Simulation summary

crystal & system & theory & remark & 70 eV total electron ionisation (EI) cross-section [Å²] & 100 eV total electron ionisation (EI) cross-section [Å²] & 200 eV total electron ionisation (EI) cross-section [Å²] & 500 eV total electron ionisation (EI) cross-section [Å²] & 1000 eV total electron ionisation (EI) cross-section [Å²] \\
\hline
gaseous RhOBr2 & name: dibromooxorhodium & binary-encounter-Bethe (BEB) theory on G0W0 levels//ωB97X-D3(BJ) & not checked against measurements & 14.7 & 14.3 & 11.4 & 6.76 & 4.11 \\